1. LaGeNO2 in I212121, orthorhombic: SCAN me* 0.35 m₀
2. Zn2SSe in R3m, rhombohedral: B3LYP theoretical direct gap Eg,dir 2.991 eV
3. In3AlN4 in R3m, -0.8% biaxial strain in the (0001) plane: GFN1-xTB (tight binding) volume per atom 15.9 Å³/atom
4. HfPt3Se8 in C2/m, monoclinic: PBE+D3(BJ) K0 40 GPa
5. RbW2O6 in Fd-3m, +1.6% biaxial strain in the (001) plane, other dimensions held: PET-OMAD-S (machine-learned potential) elastic strain energy 7.090 meV per atom, average in-plane stress (tensile positive) 4.490 GPa
6. Sr2TiRuO6 in P4/mmm, tetragonal, at 3 GPa: r2SCAN meta-GGA net magnetization 0.20 Bohr magnetons per atom
7. TiNbAl6 in Cmmm, orthorhombic, -1% [100] uniaxial strain: DFT (PBE) (remark: without LO-TO splitting) maximum zone-center phonon frequency (no LO-TO splitting) 388 cm⁻¹
8. Mg5ZnO6 in P4/mmm, tetragonal: PBE+U+D3(BJ) volume per atom 9.4 Å³/atom
9. La2NiZnSb4 in P-4m2, tetragonal, -1.6% equibiaxial strain in (110): revTPSS average DOS within approximately ±0.2 eV of the Fermi level 0.310 states/eV per atom
10. RuCo3Si8 in C2/m, monoclinic: DFT (PBE) heat of formation -0.39 eV per atom
11. CdZnSSe in P3m1, trigonal, +1.5% equibiaxial strain in (11-20): DFT-LDA volume per atom 23.1 Å³/atom
12. Rb3NbTe4 in I-42m, tetragonal: revTPSS theoretical direct gap Eg,dir 1.653 eV